DFT results

crystal & symmetry & functional & result & experiment \\
\hline
Cs1 H2 O3 Sb1 & P21/m & DFT-HSE06 & theoretical least direct gap 4.69 eV; theoretical band gap with spin-orbit coupling 4.68 eV; density 3.97 g/cm³; energy above competing phases 17 meV/atom & - \\
Ba2P2Se6 & P21/c & DFT-HSE06 & theoretical least direct gap 3.23 eV & - \\
I2 Sn2 Te1 & R-3m & DFT-HSE06 & theoretical least direct gap 1.28 eV & - \\
K4Pt3 & R-3m & DFT-HSE06 & theoretical least direct gap 1.08 eV & - \\
O1 P1 Y1 Zn1 & R-3m & DFT-HSE06 & theoretical least direct gap 2.10 eV & - \\
Ga1 H1 K1 Sb1 & P63mc & DFT-HSE06 & theoretical least direct gap 1.54 eV; density 3.82 g/cm³ & - \\
ZnAlPS & R3m & DFT-HSE06 & theoretical least direct gap 3.08 eV & - \\
I1 Li1 Rb2 Se1 & P4/nmm & DFT-r2SCAN & theoretical least direct gap 2.88 eV & - \\
MgBCH & P2/c & DFT-r2SCAN & theoretical least direct gap 1.47 eV & - \\
As1 Li1 O4 Rb1 Tl1 & Cmc21 & DFT-HSE06 & theoretical least direct gap 4.94 eV; theoretical band gap with spin-orbit coupling 4.55 eV & - \\
Hf1 N2 O3 Ti2 & Cmcm & DFT-HSE06 & theoretical least direct gap 3.26 eV & - \\
HfSiO4 & I41/amd & DFT-HSE06 & theoretical least direct gap 7.61 eV; density 6.94 g/cm³; energy above competing phases -22 meV/atom & density 7 g/cm³ (tetragonal, 298 K) \\